Simulation summary

Within r2SCAN+U, Fe2P2O7 (No. 2) is found to have a formation energy of -2.23 eV/atom.